{"compound": "TaMoReS6", "space_group": "P1", "method": "r2SCAN+rVV10", "incompressibility [GPa]": 57}
{"compound": "Ti15RuN8", "space_group": "Imm2", "method": "r2SCAN meta-GGA", "enthalpy of formation [eV per atom]": -1.4}
{"compound": "MgZn4Te5", "space_group": "No. 156", "method": "r2SCAN meta-GGA", "r2SCAN high-frequency relative permittivity": 7.07}
{"compound": "V-phase Sc2AlSi2 (310) surface", "method": "r2SCAN meta-GGA", "E_vac − E_F [eV]": 3.9}
{"compound": "Zr36Ge17SbN18", "space_group": "No. 187", "method": "r2SCAN meta-GGA", "enthalpy of formation [eV per atom]": -1.3}
{"compound": "okayamalite (Ca2SiB2O7)", "method": "DD-r2SCANH", "computed E_gap [eV]": 9.7}
{"compound": "orthorhombic stannous sulfide", "space_group": "No. 62", "experimental value": "formation enthalpy -100 kJ/mol (298 K)", "method": "rev-vdW-DF2", "enthalpy of formation [eV per atom]": -0.5}
{"compound": "Zn7BeIn8Al8O32", "space_group": "No. 42", "method": "r2SCANh", "mean atomic volume [Å³/atom]": 11}
{"compound": "Mg8PdPt2 (110) surface", "space_group": "No. 71", "method": "r2SCAN meta-GGA", "E_vac − E_F [eV]": 3.4}
{"compound": "Ti15SbS32", "space_group": "R-3m", "method": "r2SCAN meta-GGA", "modulus of rigidity [GPa]": 34, "Young's modulus [GPa]": 84}
{"compound": "AgCu7P8N16 (100) surface", "space_group": "No. 82", "method": "r2SCAN meta-GGA", "surface energy γ [J/m2]": 1.6}
{"compound": "Mn3Co", "space_group": "Cmcm", "system": "(100) surface", "method": "r2SCAN meta-GGA", "surface energy γ [J/m2]": 2.0}
{"compound": "La4Bi2Te (100) surface", "space_group": "No. 122", "method": "r2SCAN meta-GGA", "surface energy γ [J/m2]": 0.8}
{"compound": "Cs2AgTaTe4", "space_group": "No. 70", "system": "neutral tellurium-site vacancy", "method": "r2SCAN+rVV10", "vacancy-induced change in total magnetic moment [μB]": 0.00}
{"compound": "Sc2AsS", "space_group": "No. 166", "method": "DFT-LDA", "modulus of rigidity [GPa]": 69, "Young's modulus [GPa]": 170}
{"compound": "CaLaMgTaO6", "space_group": "No. 7", "method": "HSE06 hybrid DFT", "computed smallest valence-to-conduction band separation at the same k-point [eV]": 5.91}